Task: estimate the PBEsol result for the (001) surface plane of Tl$_2$ZrBr$_6$ in C2/m, #12 (12.2 Å thick layer).
Answer: CBM depth below vacuum 4.02 eV

Task: estimate the PBEsol result for RuRh$_2$Co$_2$Al$_5$ in Cm, #8 (remark: doubtful: it relaxed to a cell whose proportions differ from the given one's by over 8%).
Answer: density of states N(E) averaged over approximately E$_F$ ± 0.4 eV 0.247 states/eV per atom